Calculated properties

Calculations on rhombohedral LaBiFe2O6 (space group R3) (-2% biaxial strain in the (0001) plane) with PBE yield a magnetic moment per atom of 0.0 Bohr magnetons per atom. With HSEsol, we obtain for CsCrP2Se7 (space group C2) (at 2 GPa) a magnetic moment per atom of 0.3 Bohr magnetons per atom. With PBE, we obtain for cubic Zn2MnSi (space group Fm-3m) (at 12 GPa) a magnetic moment per atom of 0.8 Bohr magnetons per atom. Calculations on CdCl2-type NiCl2 (space group R-3m) (-3% biaxial strain in the (0001) plane) with LDA (VWN)+U yield a magnetic moment per atom of 0.7 Bohr magnetons per atom. With RPBE, we obtain for Co6GeSi (space group P4/mmm) a magnetic moment per atom of 0.8 Bohr magnetons per atom. With PBEsol, we obtain for tetragonal Mn3NiN (space group P-4m2) (+1.2% biaxial strain in the (001) plane) a magnetic moment per atom of 0.0 Bohr magnetons per atom. With PBE+D3(BJ), we obtain for 1T-VTe2 a magnetic moment per atom of 0.2 Bohr magnetons per atom. Calculations on Li2VSe2 (space group P-4m2) with WC yield a magnetic moment per atom of 0.6 Bohr magnetons per atom.